Calculated properties

Task: estimate the r2SCAN+U shifted to the HSE06 gap result for MnAlW2O8 (space group Pc).
Answer: computed absorption onset relative to the band gap 0.11 eV, direct-transition absorption onset at α = 10 × 10⁴ cm⁻¹ 2.09 eV, direct-transition absorption coefficient α(589 nm) 10 per μm and ideal solar cell efficiency for a 0.5 μm thick absorber with direct absorption only 28.5 %